DFT results

GaAl2N3 (space group Immm) by r²SCAN → lattice constant a 2.900 Å, lattice constant b 4.102 Å, lattice constant c 8.705 Å, density 5.315 g/cm³, mean distance to the nearest neighbour 2.025 Å, shortest distance from Ga to its first shell of neighbours 2.051 Å